At the rev-vdW-DF2 level, Mo(N(CH3)2)4 adsorbed on Mo(321) precovered with 10.8 NH per nm² (1.67 nm² cell) shows a longest molybdenum-nitrogen bond length in the adsorbate of 1.95 Å and an internal C-N bond length of the adsorbate of 1.46 Å.